| crystal | symmetry | case | method | result |
|---|---|---|---|---|
| cubic In4P3N | P-43m | - | DFT (PBE) | ρ 4.998 g/cm³; mean nearest-neighbour distance 2.381 Å; a-axis lattice constant 5.730 Å; avg. 1NN shell distance (In site) 2.274 Å |
| P-AuBr | - | +1% strain applied along the [100] axis | HSE06@PBE | calculated direct band gap 2.424 eV |
| orthorhombic Co3Ag | Pmmm | -1.5% (001) biaxial strain | DFT (PBEsol) | total magnetic moment per atom 1.24 μB per atom |
| ZnI2 | - | atomically thin sheet | DFT (PBEsol) | VBM depth below vacuum 5.98 eV |